When TaCl$_{5}$/aminated m-HfO$_{2}$(001) (3.8 μ-NH$_{2}$ and 3.8 μ-OH per nm²) (associative (non-dissociative) adsorption at 0.95 nm⁻²) is calculated with r2SCAN+rVV10 in VASP (remark: not checked against measurements; partly dissociated, with a bond stretched by over 18%; the surface is metastable, as it has a lower form), the E$_{ads}$ (negative for stable adsorption) is -1.99 eV.